At the PET-MAD-S 1.6 (machine-learned potential) level, Sr4AsSbBr2 (space group P2/m) shows a mean atomic volume of 34.9 A^3/atom.